{"formula": "anatase TiO2 co-doped with 1 Be and 2 Sb on Ti sites per 8 formula units", "case": "lowest-energy config. found, stress σ = 0, s.g. P1, ideal anatase axes a ≤ b", "xc": "LDA", "remark": "the same calculation in r2SCAN+rVV10 missed its lab check", "frequency of the soft mode polarized along a [1/cm]": 289, "b-axis soft-mode frequency [1/cm]": 131, "soft-mode frequency ω_s in the c direction [1/cm]": 324, "soft-mode share of the a-axis lattice permittivity": 0.16, "soft-mode fraction of the ionic dielectric constant along b": 0.27, "fractional soft-mode contribution to ε_ion along c": 0.19}
{"formula": "Ca2GaPd2", "sg": "C2/c", "case": "structure optimized with r2SCAN, axes chosen so that a > c > b", "xc": "r2SCAN + Boltzmann transport with a constant mean free path", "remark": "not checked against measurements", "orbital MR (B ⊥ I, Bλ = 100 T nm, three-axis average) [%]": 2.6, "orbital MR (B ⊥ I, Bλ = 1000 T nm, three-axis average) [%]": 51, "orbital magnetoresistance with field parallel to current (average of three axes, B times mean free path = 100 T nm) [%]": 1.3, "orbital magnetoresistance with field parallel to current (average of three axes, B times mean free path = 1000 T nm) [%]": 25}
{"formula": "Sn(NMe2)4 adsorbed on bare InP(110)", "case": "coverage 0.68 per nm², intact", "xc": "r2SCAN+rVV10", "remark": "this method missed its lab check; partly dissociated, with a bond stretched by over 18%; at best metastable, as a reacted form is lower in r2SCAN+rVV10", "E_ad (negative values indicate attraction to the surface) [eV]": -2.30}
{"formula": "3C-silicon carbide", "sg": "F-43m", "case": "silicon-site boron (B_Si), defect charge -1, concentration 1e20 cm⁻³, carrier-phonon scattering not included", "xc": "HSE06 (partly with r2SCAN force constants) + T-matrix and Boltzmann transport", "remark": "the same calculation in r2SCAN missed its lab check on dopants that give free carriers; the defect's scattering is probably a little low", "average inverse relaxation time for phonon-defect scattering at 2 THz [ns⁻¹]": 0.027, "average inverse relaxation time for phonon-defect scattering at 3 THz [ns⁻¹]": 0.14, "average inverse relaxation time for phonon-defect scattering at 4 THz [ns⁻¹]": 0.45, "average inverse relaxation time for phonon-defect scattering at 6 THz [ns⁻¹]": 2.4, "average inverse relaxation time for phonon-defect scattering at 8 THz [ns⁻¹]": 12, "average inverse relaxation time for phonon-defect scattering at 12 THz [ns⁻¹]": 80}
{"formula": "PH3 adsorbate on a bare m-HfO2(-111) slab", "case": "not dissociated, surface concentration 0.76E14 cm-2", "xc": "r2SCAN+rVV10", "minimum P-Hf distance between adsorbate P and surface Hf [angstrom]": 2.83, "largest P-H bond length change upon adsorption [angstrom]": -0.010}
{"formula": "SiCl2I2 adsorbed on Ni-terminated δ-Ni2Si(100) (axes b < a < c)", "xc": "RPBE//rev-vdW-DF2", "remark": "the same calculation in rev-vdW-DF2 missed its lab check on binding energies; some starts fell apart, so it may be short-lived", "adsorption free energy in the harmonic approximation at 200 °C and 10 Pa [eV]": 0.85, "adsorption free energy in the harmonic approximation at 300 °C and 10 Pa [eV]": 1.12, "adsorption free energy in the harmonic approximation at 400 °C and 10 Pa [eV]": 1.39}
{"formula": "indium gallium zinc oxide (ZnInGaO4)", "sg": "R3m", "case": "indium-site silicon (Si_In), ordered cell, defect charge +1, defect density 1e20 cm⁻³, scattering by free carriers not included", "xc": "PBEsol (partly with r2SCAN force constants) + T-matrix and Boltzmann transport", "remark": "the same calculation in r2SCAN missed its lab check on dopants that give free carriers; the defect's scattering is probably a little low; the real, disordered material conducts heat much less well", "average inverse relaxation time for phonon-defect scattering at 0.5 THz [ns⁻¹]": 0.018, "average inverse relaxation time for phonon-defect scattering at 1 THz [ns⁻¹]": 0.28, "average inverse relaxation time for phonon-defect scattering at 1.5 THz [ns⁻¹]": 1.6, "average inverse relaxation time for phonon-defect scattering at 2 THz [ns⁻¹]": 3.5, "average inverse relaxation time for phonon-defect scattering at 3 THz [ns⁻¹]": 27, "average inverse relaxation time for phonon-defect scattering at 4 THz [ns⁻¹]": 81}
{"formula": "an O vacancy in a stack of amorphous HfO2 between TiN(111) electrodes with 5.2 more O per nm²", "case": "3.6 Å from the electrode's outer plane at interface 1, in the amorphous HfO2, at a site bonded to 4 Hf, 8.6×10¹³ per cm²", "xc": "LAK", "remark": "one site in one model; includes a wider rearrangement of the stack; not checked against measurements", "formation energy at the Fermi energy of the electrode, using the O2 molecule as the chemical potential reference [eV]": 5.90, "O scavenging energy with the electrode interior taking up this site's O interstitially (negative = energy gain) [eV]": 7.29, "ΔE_scav for O from this site into a N vacancy already present in the electrode (< 0 favourable) [eV]": 1.11, "O transfer energy from this site to the nearer interface (negative = favourable) [eV]": -0.03}
{"formula": "clean (110) facet of Mo", "case": "reaction Mo(CO)6 → Mo(CO)6* (between the inhibitors) at a full inhibitor layer of C6H6 (bound by C6H6 → C6H5* + ½ H2; 2.6 per nm²), surface cell area 1.54 nm², p = 10 Pa", "xc": "transition-state theory on r2SCAN+rVV10", "remark": "not checked against measurements; from a constrained structure, not a true saddle; the inhibitors move aside, over an unknown barrier; the top may be a constrained point on the way into the layer; with estimated vibrations", "Arrhenius E_a of the reaction from the adsorbed state at 250 °C [eV]": 0.74, "log₁₀ of the Arrhenius prefactor for the surface reaction starting from the adsorbed state, in s⁻¹, at 250 °C": 10.8, "log10 of the rate constant from the adsorbed state in s⁻¹ at 250 °C": 3.6, "log10 k_r (reverse reaction, k_r in s⁻¹) at 250 °C": -14.9, "log10 of the reactive sticking coefficient at 250 °C": -8.4}
{"formula": "B8Nb7Ru6", "sg": "P6/m", "case": "geometry optimized at the r²SCAN level", "xc": "LAK", "average carrier speed at the Fermi level [×10⁵ m/s]": 3.04}
{"formula": "the gas-phase ion-pair formation e⁻ + tBuNHNH2 → NHtBu⁺ (rearranged) + NH2⁻ + e⁻", "case": "parent molecule: tert-butylhydrazine", "xc": "ωB97M-V//ωB97X-D3(BJ)", "remark": "not checked against measurements", "minimum energy thermochemically required for the reaction at 0 K [eV]": 6.98}
{"formula": "gas-phase reaction Ti(OMe)4(C2H4) → Ti(OMe)4 + C2H4", "xc": "CCSD(T)//PBE0-D3(BJ)", "remark": "not checked against measurements; a ligand is only loosely held", "bond dissociation enthalpy (BDE) at 298 K [kJ/mol]": 11.5}